First-principles data

[DFT-LDA] MoCrB2 (space group I41md): energy of formation = -0.53 eV/atom
[r2SCAN+rVV10] V₁₄Mo₁₄O₇₆Te (space group R3, rhombohedral): energy of formation = -2.16 eV/atom
[DFT (r2SCAN)] ZrNi2Cd3 (space group Fd-3m): energy of formation = -0.17 eV/atom
[hybrid DFT (HSE06)] Mg₄InSbTe₄ (space group Imm2, orthorhombic): energy of formation = -0.83 eV/atom